Computed values

Calculations on an O atom (bonded to 2 In and 1 Ga; 3.04 Å from the defect) at interstitial H (charge -1; as H on metal; nearest metals In at 2.0 Å, Ga at 2.1 Å, In at 2.2 Å, Ga at 2.6 Å and Ga at 3.0 Å) in amorphous mixed oxide of indium, gallium and zinc in the atomic proportions 2:2:1 with HSE06 on r2SCAN geometries (remark: such values missed their lab check; a learned potential made the glass; usually not the lowest form at this charge) yield a ¹⁷O quadrupolar coupling constant C_Q of 5.67 MHz.